Calculated properties

Within optPBE-vdW, NiAg2Al3 [P3m1] (using the NiAg2In3 cell parameters) is found to have a DOS within ~0.2 eV of EF of 0.445 states/eV per atom.

Within DFT (PBEsol), TaNiCo2 [P4/mmm] (remark: doubtful) is found to have a DOS within ~0.2 eV of EF of 0.648 states/eV per atom and a spin polarization near the Fermi level of -51.81 %.